Calculated properties

Li3Mn2O5 (space group P-1) was studied in r2SCAN+U, where its 3d-projected electron count per Mn site in the occupied bands equals 4.9, its band center ε_3d − E_VBM of occupied Mn states equals -4.23 eV, its 2p-projected electron count per O site in the occupied bands equals 5.1 and its band center ε_2p − E_VBM of occupied O states equals -3.52 eV.
Mg4IrIn (space group C2/c) was studied in r2SCAN meta-GGA, where its 5d-projected electron count per Ir site in the occupied bands equals 8.6, its DOS-weighted average of E − E_F over occupied Ir 5d states equals -2.74 eV, its 5s-projected electron count per In site in the occupied bands equals 1.7, its DOS-weighted average of E − E_F over occupied In 5s states equals -5.63 eV, its 5p-projected electron count per In site in the occupied bands equals 3.6 and its DOS-weighted average of E − E_F over occupied In 5p states equals -2.29 eV.
Within r2SCAN meta-GGA, UGa3 (space group Pm-3m) is found to have a 6d-projected electron count per U site in the occupied bands of 3.2, a DOS-weighted average of E − E_F over occupied U 6d states of -2.95 eV, a 5f-projected electron count per U site in the occupied bands of 2.9, a DOS-weighted average of E − E_F over occupied U 5f states of -0.86 eV, a 4s-projected electron count per Ga site in the occupied bands of 1.0 and a DOS-weighted average of E − E_F over occupied Ga 4s states of -5.89 eV.
Within r2SCAN meta-GGA, Ba2RuIr3O12 (space group Cm) is found to have a 5p-projected electron count per Ba site in the occupied bands of 5.9, a DOS-weighted average of E − E_F over occupied Ba 5p states of -12.46 eV, a 4d-projected electron count per Ru site in the occupied bands of 5.5, a DOS-weighted average of E − E_F over occupied Ru 4d states of -4.57 eV, a 5d-projected electron count per Ir site in the occupied bands of 6.3 and a DOS-weighted average of E − E_F over occupied Ir 5d states of -4.24 eV.
Within r2SCAN+U, LaMgFe2O6 (space group P1) is found to have a 5d-projected electron count per La site in the occupied bands of 1.2, a band center ε_5d − E_VBM of occupied La states of -3.31 eV, a 4f-projected electron count per La site in the occupied bands of 0.2, a band center ε_4f − E_VBM of occupied La states of -2.32 eV, a 3d-projected electron count per Fe site in the occupied bands of 5.6 and a band center ε_3d − E_VBM of occupied Fe states of -5.84 eV.
La2NiIr3Sn4 (space group P-4m2) was studied in r2SCAN meta-GGA, where its 5d-projected electron count per Ir site in the occupied bands equals 8.2, its DOS-weighted average of E − E_F over occupied Ir 5d states equals -2.54 eV, its 5s-projected electron count per Sn site in the occupied bands equals 1.3, its DOS-weighted average of E − E_F over occupied Sn 5s states equals -7.98 eV, its 5p-projected electron count per Sn site in the occupied bands equals 2.7 and its DOS-weighted average of E − E_F over occupied Sn 5p states equals -3.31 eV.
Within r2SCAN meta-GGA, BaPaPN4 (space group P21/m) is found to have a 3p-projected electron count per P site in the occupied bands of 1.1, a band center ε_3p − E_VBM of occupied P states of -4.80 eV, a 2p-projected electron count per N site in the occupied bands of 4.1 and a band center ε_2p − E_VBM of occupied N states of -2.44 eV.
VNi12Sn3 (space group P4/mmm) was studied in r2SCAN meta-GGA, where its 3d-projected electron count per V site in the occupied bands equals 3.9, its DOS-weighted average of E − E_F over occupied V 3d states equals -3.01 eV, its 3d-projected electron count per Ni site in the occupied bands equals 8.9, its DOS-weighted average of E − E_F over occupied Ni 3d states equals -2.10 eV, its 5s-projected electron count per Sn site in the occupied bands equals 1.5 and its DOS-weighted average of E − E_F over occupied Sn 5s states equals -8.80 eV.
Sc3PtC4 (space group Immm) was studied in r2SCAN meta-GGA, where its 3d-projected electron count per Sc site in the occupied bands equals 1.8, its DOS-weighted average of E − E_F over occupied Sc 3d states equals -3.37 eV, its 5d-projected electron count per Pt site in the occupied bands equals 8.5, its DOS-weighted average of E − E_F over occupied Pt 5d states equals -5.04 eV, its 2p-projected electron count per C site in the occupied bands equals 3.4 and its DOS-weighted average of E − E_F over occupied C 2p states equals -4.88 eV.
Au3In2Sn2 (space group C2/m) was studied in r2SCAN meta-GGA, where its 5s-projected electron count per Sn site in the occupied bands equals 1.7, its DOS-weighted average of E − E_F over occupied Sn 5s states equals -7.01 eV, its 5p-projected electron count per Sn site in the occupied bands equals 2.5 and its DOS-weighted average of E − E_F over occupied Sn 5p states equals -3.39 eV.
EuOBr (space group P4/nmm) was studied in r2SCAN+rVV10, where its 5d-projected electron count per Eu site in the occupied bands equals 1.2, its DOS-weighted average of E − E_F over occupied Eu 5d states equals -2.76 eV, its 4f-projected electron count per Eu site in the occupied bands equals 6.2, its DOS-weighted average of E − E_F over occupied Eu 4f states equals -1.18 eV, its 2p-projected electron count per O site in the occupied bands equals 4.7 and its DOS-weighted average of E − E_F over occupied O 2p states equals -2.35 eV.
Within r2SCAN meta-GGA, YScO3 (space group Ibca) is found to have a 4d-projected electron count per Y site in the occupied bands of 1.2, a band center ε_4d − E_VBM of occupied Y states of -2.20 eV, a 3d-projected electron count per Sc site in the occupied bands of 1.2, a band center ε_3d − E_VBM of occupied Sc states of -2.11 eV, a 2p-projected electron count per O site in the occupied bands of 5.0 and a band center ε_2p − E_VBM of occupied O states of -1.62 eV.